Calculated properties

* RuCpEt(CO)2 adsorbed on amorphous HfO2 with 6.7 OH per nm², 0.84 intact molecules per nm²: ωB97M-V//r2SCAN+rVV10 (remark: not checked against measurements; one small patch, and a learned potential made the glass) E_ad (negative values indicate attraction to the surface) -1.18 eV
* SiF2 on Ni-terminated δ-Ni2Si(100), axes b < a < c: rev-vdW-DF2 (remark: this method missed its lab check) adsorption energy, with more negative values meaning stronger binding -2.24 eV, formation energy w.r.t. HF(g) + SiH4(g) + H2(g) -3.34 eV
* Hf(NEtMe)4 adsorbed on bare NiSi(010), in the setting Pnma, whose b is the shortest axis, coverage 0.44 per nm², intact: vdW-DF2 (remark: not checked against measurements; the thin slab distorts; the surface is metastable, as it has a lower form) E_ad (negative values indicate attraction to the surface) -0.81 eV
* MeNH2 adsorbed on bare NiAl(110), 1.08 intact molecules per nm²: vdW-DF2 (remark: the same calculation in r2SCAN+rVV10 missed its lab check) E_ad (negative values indicate attraction to the surface) -0.82 eV
* NH2 adsorbed on hydroxylated bixbyite In2O3(111), with 3.4 bridging OH per nm², coverage 0.56 per nm², intact: r2SCAN+rVV10 (remark: not checked against measurements; a self-trapped state could be lower; the gap nearly closes, so it's sensitive to the cell and method; a bond of the surface opens) E_ad (negative values indicate attraction to the surface) -0.93 eV
* Ta(OEt)5 adsorbed on α-cristobalite SiO2(101) with 4.9 single silanols per nm², 0.61 intact molecules per nm²: r2SCAN+rVV10 (remark: this method missed its lab check; counts from the monomer, though the vapour can be largely dimers) E_ad (negative values indicate attraction to the surface) -1.61 eV
* dmbd adsorbed on Ru(10-11), dmbd: 2,3-dimethylbutadiene: optB88-vdW//rev-vdW-DF2 (remark: the same calculation in rev-vdW-DF2 missed its lab check) adsorption energy, with more negative values meaning stronger binding -2.61 eV, formation energy referenced to gas-phase CH4 and H2 3.14 eV
* HfCl4 adsorbed on monolayer WSe2 (freestanding), 0.66 intact molecules per nm²: RPA@PBEsol//r2SCAN+rVV10 (remark: not checked against measurements) E_ad (negative values indicate attraction to the surface) -0.41 eV
* adsorbed SF6 on hydroxylated alpha-Al2O3(0001), 15.3 bridging OH/nm², 0.73 intact molecules per nm²: RPBE-D3//r2SCAN+rVV10 (remark: not checked against measurements) E_ad (negative values indicate attraction to the surface) -0.24 eV
* CF3COOH adsorbed on bare Cu(111), coverage 1.14 per nm², intact: rev-vdW-DF2 (remark: the same calculation in r2SCAN+rVV10 missed its lab check) E_ad (negative values indicate attraction to the surface) -0.42 eV
* CH3CCH(ads) on IrAl(110) with Al/Ir termination: RPBE//rev-vdW-DF2 (remark: the same calculation in rev-vdW-DF2 missed its lab check) adsorption energy, with more negative values meaning stronger binding -1.82 eV, formation energy referenced to gas-phase CH4 and H2 3.15 eV
* SiMe4 adsorbed on bare TiN(100), coverage 0.86 per nm², intact: vdW-DF2 (remark: the same calculation in r2SCAN+rVV10 missed its lab check) E_ad (negative values indicate attraction to the surface) -0.39 eV
* ZrCp(NMe2)3 adsorbed on bare Ir(111), 0.98 intact molecules per nm²: r2SCAN+rVV10 (remark: this method missed its lab check; at best metastable, as a reacted form is lower in r2SCAN+rVV10) E_ad (negative values indicate attraction to the surface) -3.48 eV
* GaMe3 adsorbed on bare bixbyite Y2O3(111), 0.52 intact molecules per nm²: ωB97M-V//r2SCAN+rVV10 (remark: not checked against measurements) E_ad (negative values indicate attraction to the surface) -2.19 eV
* SiI3OC(CH3)(CHC(CH3)(O)) on the Co/Si-terminated CoSi2(110) surface: rev-vdW-DF2 (remark: this method missed its lab check; a lower, chelated state may have been missed) adsorption energy, with more negative values meaning stronger binding -2.17 eV, formation energy referenced to gas-phase CH4, H2O, SiH4, HI and H2 0.73 eV
* HfCp(NMe2)3 adsorbed on bare Si(100), with buckled dimers (p(2×2)), 0.85 intact molecules per nm²: r2SCAN+rVV10 (remark: this method missed its lab check; partly dissociated, with a bond stretched by over 18%) E_ad (negative values indicate attraction to the surface) -3.26 eV
* SiH4 adsorbed on Si-terminated PtSi(011) (axes b < a < c): r2SCAN+rVV10//rev-vdW-DF2 (remark: the same calculation in rev-vdW-DF2 missed its lab check) adsorption energy, with more negative values meaning stronger binding -0.24 eV
* RuF4 on CsCl-structured RuSi(110), mixed Ru/Si termination: rev-vdW-DF2 (remark: this method missed its lab check) adsorption energy, with more negative values meaning stronger binding -3.77 eV, energy of formation from Ru(s), HF(g) and H2(g) 0.30 eV
* SiH2(NMe2)2 adsorbed on β-Si3N4(0001) with 6.0 NH2 and 6.0 NH per nm², 0.67 intact molecules per nm²: rev-vdW-DF2//r2SCAN+rVV10 (remark: not checked against measurements) E_ad (negative values indicate attraction to the surface) -0.46 eV
* SiMe2Cl2 adsorbed on hydroxylated monoclinic ZrO2(-111), with 4.5 bridging OH per nm², coverage 0.75 per nm², intact: ωB97M-V//r2SCAN+rVV10 (remark: not checked against measurements; partly dissociated, with a bond stretched by over 18%; at best metastable, as a reacted form is lower in r2SCAN+rVV10; a bond of the surface opens) E_ad (negative values indicate attraction to the surface) -1.08 eV
* NH3 on Si-terminated MnP-type RhSi(011), axes b < a < c: rev-vdW-DF2 (remark: this method missed its lab check) adsorption energy, with more negative values meaning stronger binding -1.16 eV
* py adsorbed on a clean molybdenum (110) surface (py = pyridine), 0.89 intact molecules per nm²: r2SCAN+rVV10 (remark: this method missed its lab check) E_ad (negative values indicate attraction to the surface) -3.17 eV
* SiCl4/AlN(10-10), clean surface, 1.08 intact molecules per nm²: rev-vdW-DF2//r2SCAN+rVV10 (remark: not checked against measurements; at best metastable, as a reacted form is lower in r2SCAN+rVV10) E_ad (negative values indicate attraction to the surface) -0.64 eV
* AlCl2F(ads) on Al3Ta(110) with Al termination: rev-vdW-DF2 (remark: this method missed its lab check) adsorption energy, with more negative values meaning stronger binding -2.39 eV, ΔE_f [Al(s), HCl(g), HF(g), H2(g) reference] -5.64 eV
* HF adsorbed on zinc-blende ZnS(110), with one H2S for each top Zn, a third of them split into SH and H, 0.82 intact molecules per nm²: RPBE-D3//r2SCAN+rVV10 (remark: not checked against measurements; the surface is metastable, as it has a lower form) E_ad (negative values indicate attraction to the surface) -0.45 eV
* GaCl3 on a clean germanium (100) surface, p(2×2) reconstruction with asymmetric (buckled) dimers, 0.78 intact molecules per nm²: ωB97M-V//r2SCAN+rVV10 (remark: the same calculation in r2SCAN+rVV10 missed its lab check; counts from the monomer, though the vapour can be largely dimers) E_ad (negative values indicate attraction to the surface) -2.36 eV
* atomic I adsorbed on Si-terminated HfSi(210) (axes b < c < a): r2SCAN+rVV10//rev-vdW-DF2 (remark: the same calculation in rev-vdW-DF2 missed its lab check) adsorption energy, with more negative values meaning stronger binding -2.99 eV, formation energy referenced to gas-phase HI and H2 -1.89 eV
* Mo(CO)6 adsorbed on bare cubic TaN(100), distorted, coverage 0.65 per nm², intact: vdW-DF2 (remark: the same calculation in r2SCAN+rVV10 missed its lab check; the thin slab distorts; the surface is metastable, as it has a lower form) E_ad (negative values indicate attraction to the surface) -1.43 eV
* aniline adsorbed on hydroxylated anatase TiO2(001), with 4.7 terminal OH per nm², coverage 0.78 per nm², intact: RPBE-D3//r2SCAN+rVV10 (remark: not checked against measurements; the real surface's reconstruction is left out) E_ad (negative values indicate attraction to the surface) -0.96 eV
* H2 adspecies on the Al termination of CuAl2(001) (theta phase): r2SCAN+rVV10//rev-vdW-DF2 (remark: the same calculation in rev-vdW-DF2 missed its lab check) adsorption energy, with more negative values meaning stronger binding -0.05 eV
* SiMe3(NMe2) adsorbed on fluorinated wurtzite ZnO(10-10), with 11.9 F per nm², 0.75 intact molecules per nm²: RPBE-D3//r2SCAN+rVV10 (remark: not checked against measurements; the surface is metastable, as it has a lower form; a bond of the surface opens) E_ad (negative values indicate attraction to the surface) -1.48 eV
* ZrCl4 on unpassivated, bare Pt(111), 0.94 intact molecules per nm²: rev-vdW-DF2 (remark: the same calculation in r2SCAN+rVV10 missed its lab check) E_ad (negative values indicate attraction to the surface) -1.66 eV